DFT results

Q: What does harmonic transition-state theory on RPBE//rev-vdW-DF2 give for the reaction Zr(cyclo[CCHCHCHCH])(Cp)* → Zr(Cp)* + cyclo[CCHCHCHCH]* on Si-terminated ZrSi2(021) (axes c < a < b)?
A: The log10 of the forward rate coefficient in s⁻¹ at 200 °C is -5.6, the log10 of the forward rate coefficient in s⁻¹ at 300 °C is -2.3, the log10 of the forward rate coefficient in s⁻¹ at 400 °C is 0.0 and the log₁₀(k_−1/s⁻¹), reverse step, per site with θ = 1 for each reacting adsorbate, T = 300 °C is 1.4.

Q: What does r²SCAN give for a Zn substitutional on Al complexed with a Zr substitutional on Al in α-Al2O3 (R-3c, No. 167) (charge 0) (remark: such values missed their lab check)?
A: The average change in oxygen 1s binding energy from its perfect-crystal value for 3 atoms 1.6 Å from the defect center (initial-state approximation) is -0.09 eV, the average change in oxygen 1s binding energy from its perfect-crystal value for 3 atoms 2.7 Å from the defect center (initial-state approximation) is -0.21 eV, the average change in oxygen 1s binding energy from its perfect-crystal value for 3 atoms 3.0 Å from the defect center (initial-state approximation) is 0.30 eV and the average change in oxygen 1s binding energy from its perfect-crystal value for 2 atoms 4.6 Å from the defect center (initial-state approximation) is -0.15 eV.